First-principles data

Formula & Space group & Case & Theory & Calculated band gap [eV] \\
\hline
trigonal Ge$_2$Ti$_2$Te$_5$ & P-3m1 & +0.75% (11-20) biaxial strain & LDA & 0.0 \\